At the HISS level, Mg2PdAl in P63/mmc shows a computed Eg of 0.00 eV. According to hybrid DFT (HSE06), wurtzite-stannite Ag2HgSnSe4 (uniaxially strained by -2% along [001]) has a computed Eg of 0.47 eV. According to hybrid DFT (HSE06), Y2Co5P2 in P4/mmm (under biaxial strain of +3% in the (001) plane) has a computed Eg of 0.00 eV. According to HSE06@PBE, ordered Pb2Bi2Se2.5Te2.5 in Pm has a computed Eg of 1.03 eV. At the DFT (r2SCAN) level, Ca5P8 in C2/m (+2% biaxial strain in the (001) plane, other dimensions held) shows a computed Eg of 1.50 eV. At the PBEsol+DMFT level, Li14MnCuO9 in P3 (+1% biaxial strain in the (0001) plane) shows a computed Eg of 0.00 eV. At the DFT (PBEsol) level, silver pyrosilicate in P2/c shows a computed Eg of 0.20 eV. According to PBEsol+SOC, PdNi2Cu2In in P3m1 has a computed Eg of 0.00 eV. According to HISS, LaMnSbO6 in P312 (under biaxial strain of +2% in the (0001) plane, other dimensions fixed) has a computed Eg of 4.54 eV. At the hybrid DFT (HSE06) level, La2PtAs2 in P63/mmc (-1.5% biaxial strain in the (0001) plane) shows a computed Eg of 0.00 eV. At the MS-PBEl level, NbMo2S4 in C2/m shows a computed Eg of 0.00 eV. According to TM, CaBi2O6 in P-31m (under biaxial strain of +1% in the (10-10) plane) has a computed Eg of 1.43 eV.